DFT results

HSE06 on r²SCAN+rVV10 geometries predicts that 4-layer WSe2 with AbA BcB AbA BcB stacking (sites lettered from the bottom, anions in capitals, in an applied vertical field D/ε0, positive upward, atoms held fixed) (remark: not checked against measurements) has an out-of-plane electronic polarizability per unit area divided by ε_0 (slope of potential step vs. field) of 22.02 angstrom.